Simulation summary

compound & theory & remark & result \\
\hline
the reaction CH2NH* → CHNH* + H* on Mo(110) & harmonic transition-state theory on r2SCAN+rVV10//rev-vdW-DF2 & the same calculation in rev-vdW-DF2 missed its lab check on barriers & log10(k$_{1}$/s⁻¹), forward step, T = 200 °C 10.4; log10(k$_{1}$/s⁻¹), forward step, T = 300 °C 11.0; log10(k$_{1}$/s⁻¹), forward step, T = 400 °C 11.3; log10 of the reverse reaction rate per site in s⁻¹ at unit coverages and 300 °C 3.7; log10 of the reaction probability per incident gas molecule at 300 °C 0.0 \\
CH$_{3}$C(O)NCH + O → CH$_{3}$C(O)NC + OH reaction with all species adsorbed on Ru(10$\bar{1}$5) & harmonic transition-state theory on RPBE//rev-vdW-DF2 & - & 200 °C forward rate constant per site at unit coverages, log10(k/s⁻¹) -2.6; 300 °C forward rate constant per site at unit coverages, log10(k/s⁻¹) 0.1; 400 °C forward rate constant per site at unit coverages, log10(k/s⁻¹) 2.1; log10 of the reverse reaction rate per site in s⁻¹ at unit coverages and 300 °C -0.1 \\